Calculated properties

Cu$_3$Ir(100) in P4/nmm, film thickness 6.7 Å by r²SCAN → γ$_{surf}$ 2.2 J/m2
scheelite-type LuVO4 in I41/a, (101) surface, 4.5 Å film by r2SCAN+D3(BJ)-ATM (remark: doubtful: it includes the strain energy of another functional's geometry) → γ$_{surf}$ 0.9 J/m2
Mo$_4$Si$_3$V(101) in I4/mcm, film thickness 10.7 Å by LDA (remark: doubtful: it includes the strain energy of another functional's geometry) → γ$_{surf}$ 2.9 J/m2
Mg5Y in P4/mmm, (101) surface, 16.7 Å film by LDA → γ$_{surf}$ 1.0 J/m2
GaIn$_4$Sc$_5$(101) in P4/mmm, film thickness 9.4 Å by r²SCAN → γ$_{surf}$ 1.4 J/m2
Mg$_2$Pb$_2$S$_5$Sn(11$\bar{2}$0) in R3m, film thickness 3.9 Å by vdW-DF2 (remark: doubtful: it includes the strain energy of another functional's geometry) → γ$_{surf}$ 0.2 J/m2
Al$_4$CuTi$_2$(11$\bar{2}$0) in R3m, film thickness 7.0 Å by EAM (force field) → γ$_{surf}$ 1.2 J/m2
AlCu$_4$(101) in I4/m, film thickness 9.2 Å by r²SCAN → γ$_{surf}$ 1.8 J/m2
SrCu2SiS4 in I-42m, (100) surface, 12.3 Å film by SG4 (remark: doubtful: it includes the strain energy of another functional's geometry) → γ$_{surf}$ 0.4 J/m2
Mg8Bi in I4/mmm, (100) surface, 9.7 Å film by r2SCAN+D3(BJ) → γ$_{surf}$ 0.9 J/m2
N$_2$TaY(10$\bar{1}$0) in R$\bar{3}$m, film thickness 3.7 Å by PET-OMat-S (machine-learned potential) → γ$_{surf}$ 1.7 J/m2
FrNa2P in Pmmn, (100) surface, 9.9 Å film by PET-MAD-S 1.6 (machine-learned potential) → γ$_{surf}$ 0.4 J/m2
GaIn$_2$Mg$_6$(10$\bar{1}$0) in P$\bar{6}$2m, film thickness 13.9 Å by PBEsol → γ$_{surf}$ 0.7 J/m2
MgNSc$_2$(10$\bar{1}$0) in P6$_3$/mmc, film thickness 13.9 Å by BLYP (remark: doubtful: it includes the strain energy of another functional's geometry) → γ$_{surf}$ 1.0 J/m2
AgAsLa$_2$(110) in Cmcm, film thickness 8.0 Å by r²SCAN → γ$_{surf}$ 0.9 J/m2
CoLaP$_2$Pd(110) in P4/nmm, film thickness 8.2 Å by PBEsol → γ$_{surf}$ 1.4 J/m2
Pt in Fm-3m, (311) surface, 5.9 Å film by HSE12s (remark: doubtful: it includes the strain energy of another functional's geometry) → γ$_{surf}$ 1.8 J/m2; vs experiment: Pt (Fm-3m): mean surface energy = 2.28 J/m² (solid at melting point)
C$_4$Hf$_2$NbTi(11$\bar{2}$0) in R3m, film thickness 8.0 Å by HSE06 (remark: doubtful: it includes the strain energy of another functional's geometry) → γ$_{surf}$ 3.7 J/m2
PtTa$_8$(100) in I4/mmm, film thickness 4.8 Å by optB88-vdW (remark: doubtful: it includes the strain energy of another functional's geometry) → γ$_{surf}$ 3.2 J/m2
Cd$_4$HgS$_4$Te(010) in Cm, film thickness 4.2 Å by HISS (remark: doubtful: it includes the strain energy of another functional's geometry) → γ$_{surf}$ 0.3 J/m2
AlBaPdZn(11$\bar{2}$0) in R3m, film thickness 8.7 Å by PBEsol → γ$_{surf}$ 0.9 J/m2
AgO$_2$Rb(100) in C2/c, film thickness 13.1 Å by HISS (remark: doubtful: it includes the strain energy of another functional's geometry) → γ$_{surf}$ 0.4 J/m2
W2Al5 in P4/mbm, (100) surface, 13.7 Å film by PET-OMat-S (machine-learned potential) → γ$_{surf}$ 1.9 J/m2
F$_3$Y(0001) in P$\bar{3}$c1, film thickness 6.9 Å by PBEsol → γ$_{surf}$ 0.5 J/m2
B$_4$FeHf(010) in Cmmm, film thickness 9.0 Å by LDA (remark: doubtful: it includes the strain energy of another functional's geometry) → γ$_{surf}$ 3.4 J/m2
IrPdRu(11$\bar{2}$0) in P3m1, film thickness 8.1 Å by SCAN+rVV10 (remark: doubtful: it includes the strain energy of another functional's geometry) → γ$_{surf}$ 3.1 J/m2
CdMgO$_6$Zn$_4$(100) in C2/m, film thickness 6.5 Å by MACE-MPA-0 (machine-learned potential) → γ$_{surf}$ 0.8 J/m2
AgNi$_2$Sn(010) in Ama2, film thickness 9.6 Å by HSE06 (remark: doubtful: it includes the strain energy of another functional's geometry) → γ$_{surf}$ 1.1 J/m2
HfCu2 in P6/mmm, (11-20) surface, 10.6 Å film by vdW-DF3-opt2 (remark: doubtful: it includes the strain energy of another functional's geometry) → γ$_{surf}$ 2.2 J/m2
GeIrY(110) in Pnma, film thickness 7.2 Å by r²SCAN → γ$_{surf}$ 1.8 J/m2
Fe$_2$Ni$_5$(11$\bar{2}$0) in R$\bar{3}$m, film thickness 4.9 Å by r²SCAN → γ$_{surf}$ 2.4 J/m2
CaGaGePd$_2$(100) in P4/nmm, film thickness 6.2 Å by vdW-DF-cx (remark: doubtful: it includes the strain energy of another functional's geometry) → γ$_{surf}$ 1.3 J/m2